We ran PET-OMat-S (machine-learned potential) on the point defect Al_Si in monoclinic O8SiTi3 in P2/m, monoclinic (1/4 substitution) and found that its substitutional energy is -0.1 eV. When the point defect Au_Ag in orthorhombic AgCu7 in Fmmm, orthorhombic (1/4 substitution) is calculated with r2SCAN+SOC (remark: doubtful: it includes the strain energy of another functional's geometry), the substitutional energy is -0.6 eV.